DFT results

With MACE-MPA-0 (machine-learned potential), we obtain for TaNbP2 [Imm2] (-0.5% uniaxial strain along [100]) a volume of 15 Å³ per atom.